a (111)-oriented Rh3Pu surface (Pm-3m, No. 221) (film thickness 9.1 Å) was studied in LDA, where its work function equals 4.35 eV.